Within rev-vdW-DF2, the decomposition of adsorbed Ru(acac)(CO)2 to adsorbed Ru(CO)2 and adsorbed acetylacetonate on the (0001) surface of ruthenium (acac: acetylacetonate) is found to have a Ru–O distance in the transition state, breaking bond of 2.59 Å, a magnitude of the imaginary vibrational wavenumber at the saddle point, slab kept rigid of 132 cm^-1, a net Bader charge of the adsorbate at the transition state of -1.02 e and a zero-point energy correction to the forward activation energy of -0.09 eV. Within rev-vdW-DF2, the reaction Ru(CH3C(O)CC(CH3)O)(acac)(CO)2* → Ru(acac)(CO)2* + CH3C(O)CC(CH3)O* on Al-terminated RuAl(100) (acac: acetylacetonate) (remark: the barrier may be too low, as DFT didn't follow the whole path) is found to have a Ru–O distance in the transition state, breaking bond of 3.41 Å, a magnitude of the imaginary vibrational wavenumber at the saddle point, slab kept rigid of 50 cm^-1, a net Bader charge of the adsorbate at the transition state of -4.24 e and a zero-point energy correction to the forward activation energy of -0.04 eV.